{"compound": "V_N near the interface of SiO2 and Si3N4, with SiO2 on top", "system": "1.8 Å deep in a-Si3N4, measured from interface 1", "method": "TASK", "remark": "one site in one model; shallow levels aren't counted; the defect moves or rebonds away from this site", "equilibrium charge state for EF = E_VBM of a-Si3N4 [e]": 1, "stable charge state at the CBM of amorphous Si3N4 [e]": -1}